Simulation summary

[r²SCAN with HSE06 band edges] In(SeO3)(OH) (space group P-1), Ni on In's site, site 2i at 0.11 0.02 0.19 (remark: further charges may be stable): full width at half maximum of the emission band at 300 K for electron capture at charge 0 = 0.66 eV